RbKPoSe4 (Cm)
functional: r2SCAN+rVV10
electron mass (at 22° from [101]): 0.17 m_e
electron mass (at 18° from [10−1]): 2.2 m_e
electron mass (along b): 5.8 m_e

K3GdGe3O8(OH)2 (Pnma)
functional: r²SCAN
electron density of states mass: 0.33 m_e
effective density of conduction states at 300 K: 4.9e+18 per cm³
distance to the next conduction band of its spin: 0.68 eV
distance to the conduction bottom of the other spin: 0.05 eV
hole mass: 2.9 m_e
hole density of states mass: 4.9 m_e

SrCu4Al6 (P-6m2)
functional: r²SCAN
electrons per atom (filled shells, Cu 3d): 9.7
band centre from the Fermi level (filled shells, Cu 3d): -3.95 eV
electrons per atom (filled shells, Al 3p): 2.4
band centre from the Fermi level (filled shells, Al 3p): -3.72 eV

C4H3N3O4 (P2_1/c)
functional: r2SCAN+rVV10 shifted to the HSE06 gap
refractive index at 589 nm (along b): 1.65
refractive index at 589 nm (at 9° from a): 1.84
refractive index at 589 nm (nearly perpendicular to the ab plane): 2.18

GaC5NH5I3 (P-1)
functional: r2SCAN+rVV10
mean Bader charge (N): -1.40 e
mean Bader charge (H): 0.10 e
mean Bader charge (Ga): 1.21 e
mean Bader charge (C): 0.20 e
mean Bader charge (I): -0.43 e

Ca2Ir4GaP3 (P-4m2)
functional: r²SCAN
quadrupole coupling size (Ga): 22.1 MHz
highest NQR line (Ga): 11.0 MHz

C18H16N2S3 (C2/c)
functional: r2SCAN+rVV10
electrons per atom (filled shells, S 3p): 3.9
band centre from the valence band top (filled shells, S 3p): -2.94 eV

Ca4MgGa (C2/c)
functional: r²SCAN
nearest neighbours (Ca–Ga): 3.06 Å
nearest neighbours (Ca–Mg): 3.46 Å

Sc4ZrIn (Pmmm)
functional: r²SCAN
states at the Fermi level: 0.99 per eV per atom

Ru2RhAl3 (Cmmm)
functional: r²SCAN
elastic constant (C44): 133 GPa
elastic constant (C55): 132 GPa
elastic constant (C66): 111 GPa

Cu3Rh3Se8 (R-3m)
functional: r²SCAN
reflectance (450 nm): 51 %
reflectance (550 nm): 44 %
reflectance (633 nm): 42 %
reflectance (650 nm): 42 %

Ag3MnF8 (C222)
functional: r2SCAN+U
magnetic moment: 0.2 μB per atom

AgGaCr4Se8 (F-43m)
functional: r²SCAN
elastic constant (C11): 105 GPa
elastic constant (C12): 59.1 GPa
elastic constant (C44): 36.6 GPa

TiFeCoGe (F-43m)
functional: r²SCAN
log moment slope with log volume: 2.34
hydrostatic bulk modulus: 182 GPa

PdSbO4 (Pnc2)
functional: r²SCAN
formation energy: -1.0 eV per atom

BaAg2SiTe2Se2 (C2)
functional: r2SCAN+rVV10 shifted to the HSE06 gap
refractive index at long wavelengths: 2.74
electronic permittivity: 7.52
refractive index at 589 nm: 3.08
birefringence at long wavelengths: 0.211
birefringence at 589 nm: 0.341
onset of direct absorption at 1 per μm: 2.07 eV

CsCoFe2Cl8 (P-1)
functional: r2SCAN+U+rVV10
electrons per atom (filled shells, Cl 3p): 5.6
band centre from the Fermi level (filled shells, Cl 3p): -3.08 eV

Sr5Sn2P6 (Pbam)
functional: r2SCAN+rVV10
mean Bader basin volume (Sr): 19.4 Å³
mean Bader basin volume (Sn): 22.1 Å³
mean Bader basin volume (P): 34.4 Å³

ZrSnGe2O7 (C2)
functional: r²SCAN
distance to the next valence band: 1.66 eV

C17H17BrN2 (P-1)
functional: r2SCAN+rVV10
electron mass (at 10° from a): 3.9 m_e
electron mass (at 14° from the normal to the ab plane): 5.4 m_e
electron mass (at 5° from the normal to the ac plane): 6.6 m_e

Y3IrAl3Ge2 (P-62m)
functional: r²SCAN
bulk modulus: 103 GPa

LiTlOsCl6 (P-31c)
functional: r2SCAN+rVV10
energy above hull: 58 meV/atom
cohesive energy: 3.38 eV/atom
density: 4.33 g/cm³
formation energy with spin-orbit coupling: -1.089 eV/atom

K2Mg2Si2O7 (P-31m)
functional: HSE06
calculated band gap: 7.1 eV

TaMo3Se2S6 (Pmm2)
functional: r2SCAN+rVV10
remark: metallic, and in good metals electrons carry most of the heat
bulk over shear modulus: 1.58
longitudinal sound speed: 4.18 km/s
transverse sound speed: 2.45 km/s
mean sound speed: 2.72 km/s
Debye temperature: 303 K
minimum lattice thermal conductivity: 0.71 W/(m K)